formula	case	theory	remark	core-level C 1s binding-energy shift (relative to C bonded to H, 2 C and Hf in gaseous HfCp(NMe2)3) [eV]	initial-state part of the C 1s shift (relative to C bonded to H, 2 C and Hf in gaseous HfCp(NMe2)3) [eV]	final-state (screening) part of the C 1s shift (relative to C bonded to H, 2 C and Hf in gaseous HfCp(NMe2)3) [eV]
α-cristobalite SiO₂(101) surface with 4.9 single silanol groups per nm²	C atom (in C7H10HfN; bonded to H, 2 C and Hf; one of 5 alike) of the adsorbed product of the step O-Hf(C5H5)(NMe2)2* → O-Hf(C5H5)(NMeCH2)* + HNMe2 (earlier: HfCp(NMe2)3 binds at O-H and loses NMe2 as HNMe2), adsorbate coverage of 0.61 per nm²	r2SCAN ΔSCF on r2SCAN+rVV10 geometries	not checked against measurements; the product may have lower forms	-0.04	0.45	-0.49